Compound & Symmetry & Case & Theory & Remark & Result & experimental value \\
\hline
hexagonal Laves phase Al2Hf & - & - & DFT-r2SCAN & - & ρ 7.53 g/cc; ΔE vs. competing phases -51 meV per atom; cohesion energy 5.03 eV per atom; density of states at the Fermi level 0.28 per eV per atom & density 7.532 g/cm³ (X-ray) \\
lanthanum dimolybdate (La2Mo2O9) & P1 & F_i & r²SCAN, against HSE06's band edges & - & donor depth below Ec 2.58 eV; acceptor transition level relative to the valence band maximum 1.57 eV; energy separation between the deepest defect level and the nearest band edge 1.57 eV & - \\
PbCu3S4 & P3m1 & - & DFT-r2SCAN & - & shear modulus μ 22 GPa; Young's modulus 60 GPa & - \\
MoRuV2 & Fm-3m & - & DFT-PBEsol & - & average surface energy γ_avg of the Wulff particle 3.236 J m-2; surface area fraction of the dominant form on the equilibrium crystal shape 47 %; flatness of the equilibrium crystal shape 1; crystal elongation from the Wulff construction 1; sphericity of the equilibrium crystal shape 0.97; formation energy ΔEf for a 5 nm crystallite 0.076 eV per atom & - \\
InNb6Ta & Pm-3 & - & DFT-r2SCAN & - & atomic volume 18 Å³/atom & - \\
MgPa2O6 & Immm & (101) surface & DFT-r2SCAN & - & VBM depth below vacuum 6.9 eV & - \\
HgO2 & Pbca & (010) surface & the study of adsorption in HSE06+D4 (starting from r²SCAN's structures) & - & energy of adsorption of hydrogen from D4-corrected HSE06 -1.49 eV & - \\
Mn2Pd7Sn3 & P-3m1 & - & DFT-r2SCAN & the magnetic order is undecided & magnetic moment 0.7 μB per atom & - \\